DFT results

| Formula | Symmetry | Functional | net spin moment [μ_B/atom] |
|---|---|---|---|
| ZnInSbTe | R3m | r2SCAN+rVV10 | 0.00 |